Computed values

Crystal & Space group & Functional & ΔH$_{f}$ [eV/atom] \\
\hline
Ho$_{4}$IrIn & F-43m & r2SCAN & -0.70 \\